LAK on r2SCAN geometries gives a Zn atom (neighbours O at 1.90, 2.00, 2.02 and 2.11 Å; H at 1.78 Å; nearest metal Ga at 2.83 Å; 1.78 Å from the defect) at interstitial H (charge 0; as H on metal; nearest metals Zn at 1.8 Å, Zn at 1.8 Å, Zn at 2.5 Å, Zn at 2.6 Å and Ga at 2.8 Å) in amorphous InGaZnO4 of low density (5.53 g/cm³) (remark: a learned potential made the glass; the structure isn't a minimum in HSE06; the isotropic part lacks core polarization; this form is never the stable one in HSE06) a contact hyperfine coupling to the Zn-67 nucleus of -53.6 MHz, a smallest-magnitude principal value of the ⁶⁷Zn hyperfine tensor of -35.0 MHz, a ⁶⁷Zn hyperfine principal value (intermediate in magnitude) of -55.7 MHz and a ⁶⁷Zn hyperfine principal value (largest in magnitude) of -70.1 MHz.
DFT-HSE06 gives an In_Si-C_i pair in silicon (charge 0, spin 1/2, about Cs symmetry, nucleus: C with 3 Si at 1.80 to 1.83 Å, part of the defect and with the most spin) (remark: sensitive to the k-mesh; rough, as it's sensitive to the k-mesh) an A_iso(¹³C) of 56.5 MHz and an axial component b of the carbon-13 hyperfine tensor (A∥ = a + 2b) of 49.0 MHz.
HISS predicts that N_i in α-quartz silicon dioxide (overall spin moment 1 μB when the defect charge is 0, 0 μB when it is -1) (remark: such values missed their lab check) has an emission linewidth at 0 K for electron capture by the 0 charge state of 0.56 eV and an emission bandwidth at 0 K for hole capture by a center of charge -1 of 0.63 eV.
DFT-r2SCAN gives a H_i-O_i pair in baddeleyite-type hafnium dioxide (charge +1, at a 3-fold site of O, C1 symmetry, local vibrational mode: the 3rd highest of 4, mainly a stretch of O-O) (remark: its lab check passed, but had no case like this) a wave number within the harmonic approximation of 895 cm-1, a harmonic frequency ω with the defect oxygen atom labeled as ¹⁸O instead of ¹⁶O of 871 cm-1 and a harmonic wavenumber after ¹⁶O → ¹⁸O isotope substitution at an O site 1.49 Å from the defect O atom of 871 cm-1.